Task: estimate the r²SCAN result for an In atom (bonded to 7 O; 3.68 Å from the defect) at interstitial H (charge -1; as H on metal; nearest metals Zn at 1.8 Å, Zn at 2.0 Å, Ga at 2.0 Å, Ga at 2.8 Å and Zn at 3.1 Å) in amorphous InGaZnO4 (cooled at 3 K/ps) (remark: such values missed their lab check, which had only other elements; a learned potential made the glass; usually not the lowest form at this charge).
Answer: quadrupole coupling C_Q of ¹¹⁵In 154 MHz and field-gradient asymmetry η 0.84